Simulation summary

According to hybrid DFT (HSE06), an O vacancy holding one H in amorphous In-Hf oxide (In:Hf = 5:1) (mean over 6 sites with 4 In around the site) (remark: a learned potential made the glass; not checked against measurements; in r2SCAN it would probably ionise first at some sites) has a lowest single-hop barrier (charge +1, from H on metal to a hydroxyl) of 1.30 eV.

According to DFT (r2SCAN), a Zn atom (neighbours O at 1.85, 1.97, 1.99 and 2.07 Å; nearest metal Ga at 2.79 Å) in amorphous phase of In-Ga-Zn-O with 1:4:1 cation stoichiometry (quenched, defect-free, sample ID 7) (remark: not checked against measurements; a learned potential made the glass) has an initial-state Zn 1s binding-energy shift (relative to its element's mean in the defect-free film) of 0.22 eV.